With DFT-r2SCAN, we obtain for calcium polonide (Fm-3m) a κ_ph,a (300 K, r2SCAN BTE) of 8.04 W m⁻¹ K⁻¹, a BTE-calculated b-direction phonon thermal conductivity κ_ph at 300 K in r2SCAN of 8.04 W m⁻¹ K⁻¹, a c-axis lattice thermal conductivity at 300 K from the Boltzmann transport equation with r2SCAN of 8.04 W m⁻¹ K⁻¹, a cutoff MFP giving half of the total lattice thermal conductivity at 300 K by the BTE with the r2SCAN meta-GGA of 72.0 nm, a directionally averaged lattice thermal conductivity κ_l at 300 K for a monoisotopic composition (Peierls–Boltzmann equation, r2SCAN) of 8.06 W m⁻¹ K⁻¹ and a Γ_4ph/Γ_total of heat-carrying phonons at 300 K (r2SCAN, BTE) of 19.8 %.

With DFT-r2SCAN, we obtain for BaGa2O3S (Imm2) a κ_ph,a (300 K, r2SCAN BTE) of 2.12 W m⁻¹ K⁻¹, a BTE-calculated b-direction phonon thermal conductivity κ_ph at 300 K in r2SCAN of 1.26 W m⁻¹ K⁻¹, a c-axis lattice thermal conductivity at 300 K from the Boltzmann transport equation with r2SCAN of 1.61 W m⁻¹ K⁻¹, a cutoff MFP giving half of the total lattice thermal conductivity at 300 K by the BTE with the r2SCAN meta-GGA of 24.7 nm, a directionally averaged lattice thermal conductivity κ_l at 300 K for a monoisotopic composition (Peierls–Boltzmann equation, r2SCAN) of 1.67 W m⁻¹ K⁻¹ and a Γ_4ph/Γ_total of heat-carrying phonons at 300 K (r2SCAN, BTE) of 19.9 %.

With DFT-r2SCAN, we obtain for MgAl2SnN4 (I-42m) a κ_ph,a (300 K, r2SCAN BTE) of 72.67 W m⁻¹ K⁻¹, a BTE-calculated b-direction phonon thermal conductivity κ_ph at 300 K in r2SCAN of 72.67 W m⁻¹ K⁻¹, a c-axis lattice thermal conductivity at 300 K from the Boltzmann transport equation with r2SCAN of 78.98 W m⁻¹ K⁻¹, a cutoff MFP giving half of the total lattice thermal conductivity at 300 K by the BTE with the r2SCAN meta-GGA of 372.1 nm, a directionally averaged lattice thermal conductivity κ_l at 300 K for a monoisotopic composition (Peierls–Boltzmann equation, r2SCAN) of 82.55 W m⁻¹ K⁻¹ and a Γ_4ph/Γ_total of heat-carrying phonons at 300 K (r2SCAN, BTE) of 1.8 %.

With DFT-r2SCAN, we obtain for Al2AsP (P-4m2) a κ_ph,a (300 K, r2SCAN BTE) of 69.47 W m⁻¹ K⁻¹, a BTE-calculated b-direction phonon thermal conductivity κ_ph at 300 K in r2SCAN of 69.47 W m⁻¹ K⁻¹, a c-axis lattice thermal conductivity at 300 K from the Boltzmann transport equation with r2SCAN of 54.16 W m⁻¹ K⁻¹, a cutoff MFP giving half of the total lattice thermal conductivity at 300 K by the BTE with the r2SCAN meta-GGA of 437.3 nm, a directionally averaged lattice thermal conductivity κ_l at 300 K for a monoisotopic composition (Peierls–Boltzmann equation, r2SCAN) of 64.36 W m⁻¹ K⁻¹ and a Γ_4ph/Γ_total of heat-carrying phonons at 300 K (r2SCAN, BTE) of 7.6 %.

With DFT-r2SCAN, we obtain for MgZnSi2As4 (I-4) a κ_ph,a (300 K, r2SCAN BTE) of 16.32 W m⁻¹ K⁻¹, a BTE-calculated b-direction phonon thermal conductivity κ_ph at 300 K in r2SCAN of 16.32 W m⁻¹ K⁻¹, a c-axis lattice thermal conductivity at 300 K from the Boltzmann transport equation with r2SCAN of 16.41 W m⁻¹ K⁻¹, a cutoff MFP giving half of the total lattice thermal conductivity at 300 K by the BTE with the r2SCAN meta-GGA of 228.0 nm, a directionally averaged lattice thermal conductivity κ_l at 300 K for a monoisotopic composition (Peierls–Boltzmann equation, r2SCAN) of 16.71 W m⁻¹ K⁻¹ and a Γ_4ph/Γ_total of heat-carrying phonons at 300 K (r2SCAN, BTE) of 9.6 %.

Calculations on LuAsO4 (I41/amd) with DFT-r2SCAN yield a κ_ph,a (300 K, r2SCAN BTE) of 9.74 W m⁻¹ K⁻¹, a BTE-calculated b-direction phonon thermal conductivity κ_ph at 300 K in r2SCAN of 9.74 W m⁻¹ K⁻¹, a c-axis lattice thermal conductivity at 300 K from the Boltzmann transport equation with r2SCAN of 12.46 W m⁻¹ K⁻¹, a cutoff MFP giving half of the total lattice thermal conductivity at 300 K by the BTE with the r2SCAN meta-GGA of 50.7 nm, a directionally averaged lattice thermal conductivity κ_l at 300 K for a monoisotopic composition (Peierls–Boltzmann equation, r2SCAN) of 10.66 W m⁻¹ K⁻¹ and a Γ_4ph/Γ_total of heat-carrying phonons at 300 K (r2SCAN, BTE) of 4.5 %.

Calculations on MgCdSi2As4 (I-4) with DFT-r2SCAN yield a κ_ph,a (300 K, r2SCAN BTE) of 10.66 W m⁻¹ K⁻¹, a BTE-calculated b-direction phonon thermal conductivity κ_ph at 300 K in r2SCAN of 10.66 W m⁻¹ K⁻¹, a c-axis lattice thermal conductivity at 300 K from the Boltzmann transport equation with r2SCAN of 9.48 W m⁻¹ K⁻¹, a cutoff MFP giving half of the total lattice thermal conductivity at 300 K by the BTE with the r2SCAN meta-GGA of 261.2 nm, a directionally averaged lattice thermal conductivity κ_l at 300 K for a monoisotopic composition (Peierls–Boltzmann equation, r2SCAN) of 10.46 W m⁻¹ K⁻¹ and a Γ_4ph/Γ_total of heat-carrying phonons at 300 K (r2SCAN, BTE) of 10.3 %.

Calculations on ordered Hf0.875Ti0.125O2 (P1) with DFT-r2SCAN yield a κ_ph,a (300 K, r2SCAN BTE) of 4.86 W m⁻¹ K⁻¹, a BTE-calculated b-direction phonon thermal conductivity κ_ph at 300 K in r2SCAN of 4.98 W m⁻¹ K⁻¹, a c-axis lattice thermal conductivity at 300 K from the Boltzmann transport equation with r2SCAN of 4.35 W m⁻¹ K⁻¹, a cutoff MFP giving half of the total lattice thermal conductivity at 300 K by the BTE with the r2SCAN meta-GGA of 37.8 nm, a directionally averaged lattice thermal conductivity κ_l at 300 K for a monoisotopic composition (Peierls–Boltzmann equation, r2SCAN) of 4.65 W m⁻¹ K⁻¹ and a Γ_4ph/Γ_total of heat-carrying phonons at 300 K (r2SCAN, BTE) of 7.0 %.